Calculated properties

crystal	space group	case	experiment	method	remark	result
auric oxide	Fdd2	oxygen-site carbon, 16b (0.02, 0.33, 0.13)	-	r²SCAN with HSE06 band edges	further charges may be stable	spectral width of the emission at T = 300 K (h⁺ capture, initial q = -1) 0.29 eV
BaSbO2Cl	Cmcm	Cl vacancy, in the growth that favours it most	-	r²SCAN with HSE06 band edges	-	formation energy with the Fermi level at midgap 1.07 eV
strontium lutetium oxide	Pnma	oxygen vacancy, 4c site at fractional coordinates (0.48, 0.25, 0.28), growth optimized for forming this defect	-	r²SCAN with HSE06 band edges	further charges may be stable	formation energy (charge +2, Fermi level at VBM) -5.79 eV; formation energy (charge +1, Fermi level at VBM) -2.96 eV; formation energy (charge 0, Fermi level at VBM) 1.03 eV
Sc<sub>2</sub>RuAl<sub>3</sub>	P6<sub>3</sub>/mmc	dilute solid solution of germanium	-	r²SCAN	it replaces Al	dissolution enthalpy under solute-saturated conditions 0.59 eV; ΔV on adding the solute -2.1 Å³ per solute atom
La6Ge2Te3Se	C2/m	(001) surface, ending in half a plane of Se over La	-	r²SCAN+rVV10	-	perpendicular relaxation of the outermost selenium atoms away from the slab's central plane -0.13 Å
(0 0 1) double perovskite strontium magnesium tungstate surface	I4/m	outermost layer MgWO<sub>4</sub>, subsurface Sr<sub>2</sub>O<sub>2</sub>, from the bulk band edges	-	r²SCAN	-	IP 6.36 eV
(0 0 1) Ag<sub>2</sub>Zn surface	I4/mmm	outermost layer Ag, subsurface Zn	-	r²SCAN	-	work function Φ 4.22 eV
ZrSiO4	I41/amd	O vacancy	-	HSE06	-	magnetic moment (q = +2) 0 Bohr magnetons; magnetic moment (q = 0) 0 Bohr magnetons; magnetic moment (q = -1) 1 Bohr magnetons
(1 0 0) Mg<sub>2</sub>Cd<sub>2</sub>Te<sub>3</sub>Se surface	C2	outermost layer Cd (out of MgCd), subsurface 2 Te, MgCd and TeSe, from the bulk band edges	-	r²SCAN+rVV10	-	IP 5.71 eV
RbIn<sub>5</sub>S<sub>8</sub>	C2/m	indium-site samarium, Wyckoff position 4i (0.21, 0, 0.84), at the chemical potential limit that most favours the defect	-	r²SCAN with HSE06 band edges	further charges may be stable	formation energy (charge 0, Fermi level at VBM) 0.49 eV
tetragonal palladium sulfide	-	-	cohesive energy = 724 kJ/mol (heats of formation), density = 6.7 g/cm³ (tetragonal, 298 K)	r²SCAN	-	E above hull 0.0 meV/atom; cohesive energy of the solid 3.99 eV per atom; ρ 6.61 g/cm^3
LaRu3Si2	P6/mmm	(10-10) surface, ending in half a plane of LaRu over Si	-	r²SCAN	-	work function Φ 2.79 eV
copper magnesium tin sulfide	I-42m	self-trapped electron polaron	-	r²SCAN	no self-trapped carrier was found	polaron binding energy 0.00 eV
α-quartz silica	P3<sub>2</sub>21	silicon-site carbon	-	r²SCAN	-	(+/0) defect level above the top of the valence band 0.06 eV
Ni<sub>0.5</sub>Rh<sub>0.5</sub>Al	Pm-3m	random-alloy phase	-	r²SCAN	-	avg. NN spacing (Ni–Al) 2.52 Å; avg. NN spacing (Rh–Al) 2.56 Å
WMoSeS<sub>3</sub>	P3m1	sulfur vacancy, 1b site (1/3, 2/3, 0.43)	-	r²SCAN+rVV10 with HSE06 band edges	-	ZPL energy for hole capture by the -1 charge state 0.79 eV; E<sub>rel</sub> (h⁺ capture at q = -1) 0.08 eV; luminescence band maximum for radiative capture of a hole by the defect with charge -1 0.71 eV; spectral width of the emission at T = 300 K (h⁺ capture, initial q = -1) 0.15 eV